{"formula": "hexagonal MgZr₅Zn₃", "sg": "P6₃/mcm", "xc": "DFT-r2SCAN", "magnetic moment per atom [Bohr magnetons per atom]": 0.0}
{"formula": "C16H6O10V2", "sg": "I4122", "xc": "r2SCAN+rVV10", "magnetic moment per atom [Bohr magnetons per atom]": 0.0}